AuSn2 in #61, In atom occupying a Sn lattice site (site 1 of 2), sublattice concentration 1/16 by r2SCAN+rVV10 → density of electronic states g(E) within roughly 0.4 eV on either side of the Fermi level 0.376 states/eV per atom
CdCu2S4Ti in #121 by DFT (PBEsol) → shear modulus (VRH average) 18.43 GPa, E_VRH 51.48 GPa, c11 100.4 GPa, c12 76.64 GPa, c13 73.05 GPa